Simulation summary

Calculations on a neutral Ni vacancy (site 1 of 2) in BiInNi2O6 (R3) (40-atom cell, from the pure elements) with hybrid DFT (HSE06) (remark: doubtful: it includes the strain energy of another functional's geometry) yield a defect formation enthalpy ΔHf of 1.75 eV.
Calculations on a neutral aluminum antisite on the copper site (site 3 of 3) in tetragonal AlZn3Cu4Ca2 (#115) (30-atom cell, from the pure elements) with SOGGA11 (remark: doubtful: it includes the strain energy of another functional's geometry) yield a defect formation enthalpy ΔHf of 0.23 eV.
Calculations on the neutral niobium vacancy in rhombohedral Nb3HfCa4N8 (#166) (32-atom cell, from the pure elements) with optB88-vdW (remark: doubtful: it includes the strain energy of another functional's geometry) yield a defect formation enthalpy ΔHf of 6.24 eV.
With optB88-vdW, we obtain for a neutral copper antisite on the aluminum site in tetragonal Al2CuCr (#123) (32-atom cell, from the pure elements) (remark: doubtful: it includes the strain energy of another functional's geometry) a defect formation enthalpy ΔHf of 0.67 eV.
With GAM, we obtain for the neutral silicon vacancy (next to 3 Ti and 3 W) in trigonal Ti5WC4Si2 (#156) (48-atom cell, from the pure elements) (remark: doubtful: it includes the strain energy of another functional's geometry) a defect formation enthalpy ΔHf of 3.32 eV.
Calculations on a neutral O vacancy (5-fold site) in Ba2CuZnO4 (P4/mmm) (32-atom cell, from the pure elements) with hybrid DFT (HSE06) (remark: doubtful: it includes the strain energy of another functional's geometry) yield a defect formation enthalpy ΔHf of 3.30 eV.
Calculations on the neutral gold vacancy (14-fold site) in tetragonal Au3Ca4Sb (#139) (32-atom cell, from the pure elements) with DFT (PBEsol) yield a defect formation enthalpy ΔHf of 0.97 eV.
With hybrid DFT (HSE06), we obtain for the neutral silicon vacancy in rhombohedral Cu3Ba3Si2 (#166) (32-atom cell, from the pure elements) (remark: doubtful: it includes the strain energy of another functional's geometry) a defect formation enthalpy ΔHf of 2.50 eV.
Calculations on a neutral native gallium interstitial in orthorhombic Ga3InP3Sb (#25) (32-atom cell, from the pure elements) with hybrid DFT (HSE06) (remark: doubtful: it includes the strain energy of another functional's geometry) yield a defect formation enthalpy ΔHf of 3.19 eV.
With DFT (r2SCAN), we obtain for a neutral Te vacancy (site 5 of 6) in Cd7STe6 (R3m) (42-atom cell, from the pure elements) a defect formation enthalpy ΔHf of 2.80 eV.
Calculations on a neutral Ge vacancy (5-fold site) in Sr2MgIr4Ge3 (P-4m2) (30-atom cell, from the pure elements) with DFT (PBEsol) yield a defect formation enthalpy ΔHf of 3.81 eV.
With MACE-MPA-0 (machine-learned potential), we obtain for the neutral gallium vacancy (site 1 of 3) in monoclinic AlGa3Cu4O8 (#10) (32-atom cell, from the pure elements) a defect formation enthalpy ΔHf of 5.95 eV.
With vdW-DF-cx, we obtain for a neutral Ir-on-Ru antisite in VRuIr6 (P4/mmm) (32-atom cell, from the pure elements) (remark: doubtful: it includes the strain energy of another functional's geometry) a defect formation enthalpy ΔHf of 0.12 eV.
With DFT (PBEsol), we obtain for a neutral Ni vacancy (next to 4 Si) in PtNi3Si5 (P3m1) (36-atom cell, from the pure elements) a defect formation enthalpy ΔHf of 0.61 eV.
Calculations on a neutral copper antisite on the iron site in tetragonal Al2CuPt2FeTi2 (#115) (32-atom cell, from the pure elements) with PET-OMat-S (machine-learned potential) yield a defect formation enthalpy ΔHf of -0.05 eV.
Calculations on the neutral gallium vacancy (site 2 of 3) in orthorhombic Ga5In2As2Sb5 (#44) (28-atom cell, from the pure elements) with DFT (PBEsol) (remark: doubtful) yield a defect formation enthalpy ΔHf of 2.37 eV.
Calculations on the neutral nickel vacancy in cubic Al12Ni (#204) (52-atom cell, Ni-rich) with rev-vdW-DF2 (remark: doubtful: it includes the strain energy of another functional's geometry) yield a defect formation enthalpy ΔHf of 1.83 eV.
Calculations on the neutral aluminum vacancy (site 7 of 7) in rhombohedral Al7InP2As6 (#160) (48-atom cell, from the pure elements) with PET-OMat-S (machine-learned potential) yield a defect formation enthalpy ΔHf of 3.88 eV.
Calculations on a neutral Y-on-Mg antisite (site 2 of 2) in CaMg6Y (P4/mmm) (32-atom cell, from the pure elements) with r2SCAN-L (remark: doubtful: it includes the strain energy of another functional's geometry) yield a defect formation enthalpy ΔHf of 0.22 eV.
With MACE-MPA-0 (machine-learned potential), we obtain for the neutral oxygen vacancy (site 8 of 8) in monoclinic BiTeO4 (#9) (24-atom cell, from the pure elements) a defect formation enthalpy ΔHf of 1.63 eV.
Calculations on a neutral iron antisite on the germanium site in hexagonal FeTi6Ge2 (#189) (27-atom cell, from the pure elements) with hybrid DFT (HSE06) (remark: doubtful: it includes the strain energy of another functional's geometry) yield a defect formation enthalpy ΔHf of 1.93 eV.
Calculations on the neutral titanium vacancy in natisite-type TiNa2GeO5 (36-atom cell, from the pure elements) with vdW-DF (remark: doubtful: it includes the strain energy of another functional's geometry) yield a defect formation enthalpy ΔHf of 15.25 eV.
With hybrid DFT (HSE06), we obtain for a neutral Pt vacancy (next to 5 Sb and 1 Sn) in Pt2SnSb3 (Pm) (24-atom cell, from the pure elements) (remark: doubtful: it includes the strain energy of another functional's geometry) a defect formation enthalpy ΔHf of 3.72 eV.
Calculations on the neutral copper vacancy in cubic SnCu6O8 (#225) (30-atom cell, from the pure elements) with SevenNet-l3i5 (machine-learned potential) yield a defect formation enthalpy ΔHf of 1.39 eV.
Calculations on a neutral K vacancy in K2GeCl6 (I4/m) (36-atom cell, from the pure elements) with optPBE-vdW (remark: doubtful: it includes the strain energy of another functional's geometry) yield a defect formation enthalpy ΔHf of 5.42 eV.
Calculations on a neutral native niobium interstitial in trigonal ordered Ta1.75Nb0.25C (#156) (48-atom cell, from the pure elements) with r2SCAN+D3(BJ)-ATM yield a defect formation enthalpy ΔHf of 8.38 eV.
Calculations on a neutral native sulfur interstitial in trigonal HfSSe (#156) (45-atom cell, from the pure elements) with optB88-vdW (remark: doubtful: it includes the strain energy of another functional's geometry) yield a defect formation enthalpy ΔHf of 1.05 eV.
With DFT (PBEsol), we obtain for the neutral titanium vacancy in tetragonal titanium aluminide (#141) (36-atom cell, Ti-rich) a defect formation enthalpy ΔHf of 2.91 eV.
Calculations on the neutral strontium vacancy in orthorhombic Pd4SrSi (#51) (24-atom cell, from the pure elements) with DFT (PBEsol) yield a defect formation enthalpy ΔHf of 3.91 eV.
Calculations on the neutral copper interstitial in orthorhombic In2ScS4 (#74) (28-atom cell, from the pure elements) with r2SCAN+SOC (remark: doubtful: it includes the strain energy of another functional's geometry) yield a defect formation enthalpy ΔHf of 0.26 eV.
Calculations on a neutral Al vacancy in PuAl2 (Fd-3m) (24-atom cell, Pu-rich) with DFT (PBEsol) (remark: doubtful: the cell, or its vacuum, may be too small for this result) yield a defect formation enthalpy ΔHf of 0.57 eV.
Calculations on a neutral Te vacancy (next to 2 Hg, 1 Pb and 3 Sn) in Pb2Sn3HgTe6 (P-1) (36-atom cell, from the pure elements) with DFT (r2SCAN) yield a defect formation enthalpy ΔHf of 0.51 eV.